First-principles data

PBE gives a neutral Li interstitial in SnSiGe2 [Pmm2] (32-atom cell, from the pure elements) (remark: doubtful: it includes the strain energy of another functional's geometry) a formation energy of 0.1 eV.